Simulation summary

r²SCAN+rVV10 run on adsorbed Cl monomer on ML 1T-ZrS₂ finished: adatom–S bond length (shortest) at the lowest-barrier diffusion transition state = 2.42 Å, vertical distance above the clean surface's outermost atom at the saddle of the minimum-barrier hop = 2.09 Å, Bader charge at the transition state of the lowest-barrier hop = -0.30 e, abs(m_s) of the adatom from Hirshfeld partitioning, saddle point of the lowest-barrier hop = 0.48 μ_B
HSE06 ΔSCF on r²SCAN+rVV10 geometries run on chlorinated α-Al2O3(0001), with 5.1 terminal Cl and 5.1 bridging OH per nm², C atom (in C4H10AlO; bonded to 3 H and C; 0.6 Å above the adsorbate-free surface's top heavy atom) of the adsorbed product of the step O-H* + AlMe2(OiPr) → O-AlMe(OiPr)* + CH4, coverage 0.73 per nm² (remark: not checked against measurements; the product may have lower forms) finished: C 1s core-level shift (CLS) referenced to the C atom with 3 H and one C as neighbors in an isolated AlMe2(OiPr) molecule = 0.80 eV